{"compound": "GaTeI", "space_group": "Pmn21", "method": "r²SCAN+rVV10", "a-axis hole mass m_h,a [m₀]": 0.33, "m_h* along c [m₀]": 1.2, "b-axis hole mass m_h,b [m₀]": 37}
{"compound": "CsAgTeS3", "space_group": "P21/c, no. 14", "method": "r²SCAN+rVV10", "bulk modulus K [GPa]": 20}
{"compound": "Sr2NiAl4Ge2", "space_group": "I4/mmm, no. 139", "method": "r²SCAN", "stiffness matrix element C11 [GPa]": 148, "stiffness matrix element C12 [GPa]": 31.0, "stiffness matrix element C13 [GPa]": 27.2, "stiffness matrix element C33 [GPa]": 88.6, "stiffness matrix element C44 [GPa]": 43.7, "stiffness matrix element C66 [GPa]": 60.2}
{"compound": "TlAgCoBr4", "space_group": "I-4, no. 82", "method": "r²SCAN+U+rVV10", "ΔE_hull [meV per atom]": 81, "volumetric mass density [g cm⁻³]": 5.12, "formation enthalpy with spin-orbit coupling [eV/atom]": -0.584}
{"compound": "RbSrMnBr5", "space_group": "C2/c, no. 15", "method": "r²SCAN+U+rVV10", "N_v at 300 K [cm⁻³]": 5.2e+19, "VB1–VB2 splitting in the spin channel of the VBM [eV]": 0.01, "E_VBM − E_VBM(opposite spin) [eV]": 0.36}
{"compound": "La3ScNi8", "space_group": "R3m, no. 160", "method": "r²SCAN", "450 nm reflectance [%]": 56, "550 nm reflectance [%]": 57, "633 nm reflectance [%]": 59, "650 nm reflectance [%]": 59}
{"compound": "Sc5ZrSb6", "space_group": "C2/m", "method": "r²SCAN+rVV10", "per-atom electron population of the occupied Sb(5p) states": 4.0, "E_F-referenced center of mass of the occupied Sb 5p partial DOS [eV]": -2.91}
{"compound": "KVMoF6", "space_group": "P312", "method": "r²SCAN+U", "m_e* (DOS) [m₀]": 0.58, "electron effective density of states (Nc) at 300 K [cm⁻³]": 1.1e+19, "CB1–CB2 separation within the CBM spin channel [eV]": 0.25, "separation between the spin-up and spin-down conduction band minima [eV]": 0.02, "hole density-of-states effective mass [m₀]": 48, "N_v at 300 K [cm⁻³]": 8.5e+21}
{"compound": "orthorhombic arsenic pentoxide", "method": "r²SCAN", "ΔE_hull [meV per atom]": 0.0, "E_coh per atom [eV/atom]": 4.06, "volumetric mass density [g cm⁻³]": 4.46, "experiment": "cohesive energy = 4.0329 eV per atom (0 K); As2O5 (amorphous): density = 4.32 g/cm³ (298 K)"}
{"compound": "BaAuSn4", "space_group": "Cmcm, no. 63", "method": "r²SCAN", "product of resistivity and electron mean free path along the least favourable axis [×10⁻¹⁶ Ω m²]": 48.0}
{"compound": "C30H40Br2O2S2", "space_group": "P-1, no. 2", "method": "r²SCAN+SOC", "hole-band spin splitting [meV]": 0.00, "coefficient α of the SOC-induced valence-band spin splitting [eV Å]": 0.00, "spin-orbit-induced spin splitting in the conduction band [meV]": 0.00, "spin-splitting strength α in the conduction band [eV Å]": 0.00}
{"compound": "V5Pt4Ga", "space_group": "P4/mmm", "method": "r²SCAN", "bulk modulus K [GPa]": 197}
{"compound": "Sr8P5Se", "space_group": "I-4, no. 82", "method": "r²SCAN+rVV10", "imaginary dielectric function ε_2 (interband only) at 0.5 eV": 11, "imaginary dielectric function ε_2 (interband only) at 0.75 eV": 6.0, "imaginary dielectric function ε_2 (interband only) at 1 eV": 2.0, "imaginary dielectric function ε_2 (interband only) at 1.25 eV": 0.49, "imaginary dielectric function ε_2 (interband only) at 1.5 eV": 0.27, "imaginary dielectric function ε_2 (interband only) at 2 eV": 0.09}
{"compound": "TiSn9O20", "space_group": "C2/m, no. 12", "method": "r²SCAN", "m_h at 24° to [001] [m₀]": 1.5, "b-axis hole mass m_h,b [m₀]": 1.5, "hole effective mass along a direction 2° from [101] [m₀]": 2.0}
{"compound": "Mn2Rh9Ir", "space_group": "P4/mmm, no. 123", "method": "r²SCAN", "Bader volume averaged over Mn sites [Å3]": 9.9, "Bader volume averaged over Rh sites [Å3]": 14.5, "Bader volume averaged over Ir sites [Å3]": 15.1}
{"compound": "TbHoSi2O7", "space_group": "C2, no. 5", "method": "r²SCAN", "m_e* (DOS) [m₀]": 0.52, "electron effective density of states (Nc) at 300 K [cm⁻³]": 9.5e+18, "energy distance from the lowest conduction band to the next [eV]": 1.04, "effective hole mass [m₀]": 3.1, "hole density-of-states effective mass [m₀]": 4.1, "N_v at 300 K [cm⁻³]": 2.1e+20}